r2SCAN+rVV10 predicts that C₁₄H₁₄N₂O₄Zn (space group P1̄, no. 2) has an electron effective mass me* at 15° from a of 4.1 m_0, an electron effective mass at 17° from the normal to the ac plane of 5.4 m_0 and an effective electron mass at 19° to the [11̄1] direction of 11 m_0.
r2SCAN+U+rVV10 predicts that Cs₂VI₂Cl₄ (space group Immm, no. 71) has a me* along c of 2.0 m_0, an effective electron mass in the b direction of 3.3 m_0 and an effective electron mass in the a direction of 3.9 m_0.
DFT (r2SCAN) gives Mg₂AlO₂(BO₃) (space group Pbam, no. 55) a me* along c of 0.37 m_0, an effective electron mass in the b direction of 0.47 m_0 and an effective electron mass in the a direction of 0.49 m_0.
DFT (r2SCAN) gives CaCuW2O8 (space group P-1) an effective mass of electrons at an angle of 9° to the crystallographic b axis of 2.9 m_0, an effective electron mass at 17° to the a* axis of 9.8 m_0 and a me* (10° from c*) of 37 m_0.
r2SCAN+rVV10 gives RaSeCl (space group Immm, no. 71) an effective electron mass in the b direction of 0.14 m_0 and an effective electron mass in the a direction of 4.9 m_0.
r2SCAN+rVV10 predicts that K3NaMgCl6 (space group R-3c) has a mn* parallel to the (001) plane of 0.44 m_0 and a me* along c of 0.42 m_0.
r2SCAN+U+rVV10 gives Pb₂MnBr₆ (space group C2/m, no. 12) an effective electron mass in the b direction of 0.36 m_0, an effective mass of electrons at an angle of 24° to the crystallographic c axis of 0.97 m_0 and an effective electron mass at 4° to the [101̄] direction of 1.6 m_0.
DFT (r2SCAN) predicts that TbErCF₂ (space group P3m1, no. 156) has a mn* parallel to the (001) plane of 0.47 m_0 and a me* along c of 0.86 m_0.